DFT results

According to HSE, Ca on Al's site next to a vacancy of N in wurtzite AlN (space group P63mc) (charge +1, spin 1/2, about Cs symmetry, nucleus: Al with 4 N at 1.87 to 1.93 Å, 2.97 Å from the atom with the most spin, mean of 2 alike) (remark: the isotropic part lacks core polarization) has a smallest-magnitude principal component of A(²⁷Al) of 7.10 MHz, a principal ²⁷Al hyperfine coupling of second-largest magnitude of 7.21 MHz and a largest-magnitude principal component of A(²⁷Al) of 8.73 MHz.